Cs3RbPt2Cl12 (P-4m2), +2.25% shear strain between [001] and [100] by HSE → calculated band gap 3.42 eV